Calculated properties

Oxygen on the nitrogen site paired with lithium on the gallium site in GaN (gallium nitride) (charge 0, spin 1/2, about Cs symmetry, nucleus: Ga with 4 N at 1.92 to 1.96 Å, 1.94 Å from the atom with the most spin, mean of 2 alike) was studied in DD-PBE0 on HSE06 geometries (remark: the isotropic part lacks core polarization), where its isotropic hyperfine parameter a(⁶⁹Ga) equals -88.7 MHz and its dipolar hyperfine coupling T(⁶⁹Ga) (A∥ = A_iso + 2T) equals 0.82 MHz.